Ag(111) [Fm-3m]/Pt3Ge(101) [I4/mcm] junction / r²SCAN+rVV10 / work of separation: 2.74 J/m² / shortest distance across the interface: 2.75 angstrom / junction contact potential: -0.717 eV
TiN(100) [Fm-3m]/Ag3AsS3(11-20) [R3c] junction / r²SCAN+rVV10 / shortest distance across the interface: 2.24 angstrom / interfacial dipole energy: -1.19 eV
MoTe2(0001) [P6_3/mmc] covered by Rb2ZnCl4(001) [Pnma] / r²SCAN+rVV10 with HSE06 band edges / ΔEv (film relative to the substrate): -2.29 eV / ΔEc (film relative to the substrate): 2.46 eV
PtS(101) [P4_2/mmc]/KCl(100) [Fm-3m] junction / r²SCAN+rVV10 / work of separation: 0.439 J/m² / shortest distance across the interface: 2.44 angstrom / interfacial dipole energy: 1.82 eV
PrScO3(100) [Pnma]/SrCN2(01-12) [R-3m] junction / r²SCAN+rVV10 / work of separation: 1.21 J/m² / shortest distance across the interface: 2.42 angstrom / interfacial dipole energy: 0.600 eV
Au(111) [Fm-3m]/TbNiSb(110) [F-43m] junction / r²SCAN+rVV10 / shortest distance across the interface: 2.61 angstrom / interfacial dipole energy: 1.55 eV
NbSe2(0001) [P6_3/mmc]/Ge2As2Te5(0001) [P-3m1] junction / r²SCAN+rVV10 / shortest distance across the interface: 3.51 angstrom / interfacial dipole energy: 1.12 eV
F-43m GaSb(100) on Fm-3m BaO(100) / r²SCAN+rVV10 with HSE06 band edges / ΔEv (film relative to the substrate): 1.92 eV / ΔEc (film relative to the substrate): -0.691 eV
AlN/In0.0625Al0.8125Ga0.125N on Al0.5625Ga0.4375N(0001) / HSE06 + spin-orbit coupling / ΔEc (second layer relative to the first layer): -0.622 eV / calculated band gap Eg of the first layer: 5.39 eV / calculated band gap Eg of the second layer: 4.68 eV
P213 RhSi(110) on Fddd Sc2Te3(001) / r²SCAN+rVV10 with HSE06 band edges (remark: this method failed a lab check: a barrier's change between two metals on one substrate) / Ec − EF at the interface: 0.202 eV / EF − Ev at the interface: 0.126 eV
Sn(110) [I4_1/amd]/CuAl(10-1) [C2/m] junction, fit 2 / r²SCAN+rVV10 / work of separation: 1.79 J/m² / shortest distance across the interface: 2.66 angstrom / junction contact potential: 0.0225 eV
Pm-3m HoRh(110) on P3221 SiO2(01-11) / r²SCAN+rVV10 / shortest distance across the interface: 2.28 angstrom